Computed values

* Sc3SiS2 (Immm), neutral H interstitial, 30-atom cell, from the pure elements: LAK (remark: doubtful: it includes the strain energy of another functional's geometry) ΔE$_f$ 0.57 eV
* InGa5N4As2 (Cm), neutral N-on-As antisite (next to 3 Ga and 1 In), 36-atom cell: DFT-PBEsol electronic density of states near the Fermi level (within about 0.4 eV) 0.045 states/eV per atom
* Nb2WMoSe8 (P3m1), Bi substituting for Nb (site 1 of 2), 1 in 8: BEEF-vdW electronic density of states near the Fermi level (within about 0.4 eV) 0.342 states/eV per atom
* Sb$_2$InSe$_4$Cl (P$\bar{1}$, triclinic): DFT-HSE06 calculated VBM–CBM gap 1.61 eV
* CsICl$_6$ (11$\bar{2}$0) (R$\bar{3}$m, rhombohedral), 20.0 Å thick film: DFT-PBEsol ionization energy 7.22 eV
* CaScAu$_4$ intermetallic (P4/mmm, tetragonal): TM electronic density of states near the Fermi level (within about 0.2 eV) 0.466 states/eV per atom
* Nb$_6$PtGa intermetallic (I4/mmm, tetragonal): DFT-PBEsol formation energy from the elements -0.25 eV/atom
* La$_2$PdGa$_{10}$ intermetallic (I4/mmm, tetragonal), (101) face, 4.3 Å thick film: DFT-PBEsol work function 4.08 eV
* Fe3Co7 (P-6m2): DFT-PBEsol (remark: doubtful) electronic density of states near the Fermi level (within about 0.4 eV) 1.405 states/eV per atom, spin polarization around the Fermi energy -7.43 %, largest on-site spin moment 1.618 Bohr magnetons
* yttrium zirconium arsenide (Y$_2$ZrAs$_3$) (I4/mmm, tetragonal), (110) face, 5.6 Å thick film: DFT-r2SCAN electronic density of states near the Fermi level (within about 0.2 eV) 0.270 states/eV per atom
* MgHgS2 (P1), Ag substituting for Mg (site 1 of 2), 1 in 8: DFT-HSE06 (remark: doubtful: the cells may differ in a second way, such as a distortion that only some of them made, so their differences needn't come from the stated change) calculated widest band gap in the vicinity of the Fermi level 1.730 eV
* Rb3Na2AuSb2 (R-3m), (10-10) surface, 8.3 Å film: DFT-HSE06 (remark: doubtful: it includes the strain energy of another functional's geometry) surface energy per unit area 0.45 J/m²
* Pt$_3$Au intermetallic (Pm$\bar{3}$m, cubic): DFT-PBEsol V/N 15.5 Å³ per atom
* TiAu (P4/mmm): DFT-r2SCAN electronic density of states near the Fermi level (within about 0.4 eV) 1.172 states/eV per atom
* CrNi$_{14}$Cu intermetallic (P4/mmm, tetragonal), neutral V$_\text{Ni}$ (site 5 of 5), 32-atom supercell, referenced to the pure elements: r2SCAN+rVV10 ΔE$_f$ 1.73 eV
* lanthanum rhodium palladium phosphide (LaRhPdP$_2$), (100) slab, thickness: approx. 8 Å, indexing: ordered cell, substitution: Y for outermost La: vdW-DF3-opt2 work function 4.67 eV